HSE06 run on simple cubic Po, (311) slab, 11.9 Å film (remark: doubtful: it includes the strain energy of another functional's geometry) finished: specific surface energy = 0.23 J/m^2
r2SCAN run on TaNbCrRu (space group #99), (110) slab, 4.4 Å film finished: specific surface energy = 2.62 J/m^2
HSE06 run on Zr6C5O (space group #12), (010) slab, 9.9 Å film (remark: doubtful: it includes the strain energy of another functional's geometry) finished: specific surface energy = 4.09 J/m^2
LDA run on VAu3 (space group #194), (0001) slab, 9.2 Å film (remark: not the ground state; doubtful: it includes the strain energy of another functional's geometry) finished: specific surface energy = 1.68 J/m^2
MACE-MPA-0 (machine-learned potential) run on BaNi2Ge (space group #166), (11-20) slab, 4.1 Å film finished: specific surface energy = 0.89 J/m^2
PBEsol run on HfZrAuAg (space group #99), (110) slab, 7.3 Å film finished: specific surface energy = 1.71 J/m^2
PET-MAD-S 1.6 (machine-learned potential) run on WRh2 (space group #141), (001) slab, 17.2 Å film finished: specific surface energy = 3.59 J/m^2
SCAN+rVV10 run on Al2PSb (space group Pmc21), (010) surface, 14.2 Å film (remark: doubtful: it includes the strain energy of another functional's geometry) finished: specific surface energy = 0.77 J/m^2
HSE06 run on ScPd4Au5 (space group #2), (001) slab, 12.1 Å film (remark: doubtful: it includes the strain energy of another functional's geometry) finished: specific surface energy = 1.22 J/m^2
PET-OMat-S (machine-learned potential) run on NiIn6Bi2 (space group #189), (10-10) slab, 20.6 Å film (remark: doubtful: the cells may differ in a second way, such as a distortion that only some of them made, so their differences needn't come from the stated change) finished: specific surface energy = 0.31 J/m^2
r2SCAN run on LaPd2GeSb (space group #129), (110) slab, 4.5 Å film finished: specific surface energy = 1.01 J/m^2
rigid-ion Morse (force field) run on Ca2ZrO4 (space group #55), (100) slab, 5.7 Å film finished: specific surface energy = 1.66 J/m^2
MACE-MPA-0 (machine-learned potential) run on SrAg2SeTe (space group #156), (11-20) slab, 9.0 Å film finished: specific surface energy = 0.35 J/m^2
HSE06 run on Hf2NiGe2 (space group #12), (010) slab, 3.9 Å film (remark: doubtful: it includes the strain energy of another functional's geometry) finished: specific surface energy = 2.03 J/m^2
EAM (force field) run on Ti3TaCoAl5 (space group #99), (110) slab, 4.0 Å film finished: specific surface energy = 1.29 J/m^2
HSE06 run on YFeIrSi2 (space group #119), (100) slab, 6.0 Å film (remark: doubtful: it includes the strain energy of another functional's geometry) finished: specific surface energy = 1.68 J/m^2
r2SCAN run on PdAgF4 (space group #12), (100) slab, 7.1 Å film (remark: doubtful: it includes the strain energy of another functional's geometry) finished: specific surface energy = 0.19 J/m^2
PBEsol run on Y2NiAs2 (space group #194), (11-20) slab, 4.0 Å film finished: specific surface energy = 1.37 J/m^2
PBEsol run on MgSO4 (space group #141), (110) slab, 11.6 Å film finished: specific surface energy = 0.44 J/m^2
MACE-MPA-0 (machine-learned potential) run on Y6BSe3S2 (space group #12), (010) slab, 5.9 Å film finished: specific surface energy = 0.82 J/m^2
HISS run on Sr2FeNbO6 (space group #14), (010) slab, 5.6 Å film (remark: not the ground state; doubtful: it includes the strain energy of another functional's geometry) finished: specific surface energy = 1.05 J/m^2
HSE12s run on PtPd4 (space group #87), (110) slab, 4.3 Å film (remark: doubtful: it includes the strain energy of another functional's geometry) finished: specific surface energy = 1.51 J/m^2
HSE06 run on Ta5W (space group #65), (010) slab, 20.8 Å film (remark: doubtful: it includes the strain energy of another functional's geometry) finished: specific surface energy = 2.68 J/m^2
LDA run on Nb4Mo (space group I4/m), (110) surface, 20.6 Å film (remark: doubtful: it includes the strain energy of another functional's geometry) finished: specific surface energy = 2.90 J/m^2
PBEsol run on FeRhPdZn (space group #216), (110) slab, 8.4 Å film finished: specific surface energy = 1.88 J/m^2
PET-OMat-S (machine-learned potential) run on ZrNi2Si2 (space group #129), (100) slab, 3.8 Å film finished: specific surface energy = 1.82 J/m^2
PBEsol+SOC run on Hf2Mn3Ge (space group #194), (10-10) slab, 4.3 Å film (remark: doubtful) finished: specific surface energy = 2.99 J/m^2
HSE06 run on Ni3Sn (space group I4/mmm), (100) surface, 7.5 Å film (remark: doubtful: it includes the strain energy of another functional's geometry) finished: specific surface energy = 1.85 J/m^2
r²SCAN+SOC run on Cs2Hg3Ge2S8 (space group #2), (001) slab, 8.5 Å film (remark: doubtful: it includes the strain energy of another functional's geometry) finished: specific surface energy = 0.31 J/m^2
HSE06 run on WMn2Ga (space group #225), (110) slab, 4.1 Å film (remark: doubtful: it includes the strain energy of another functional's geometry) finished: specific surface energy = 0.88 J/m^2
r²SCAN+SOC run on Lu2Pt (space group #62), (001) slab, 12.7 Å film (remark: doubtful: it includes the strain energy of another functional's geometry) finished: specific surface energy = 1.22 J/m^2
r²SCAN+D3(BJ)+SOC run on ordered Zr0.6Ti0.4N (space group #71), (010) slab, 6.7 Å film finished: specific surface energy = 1.86 J/m^2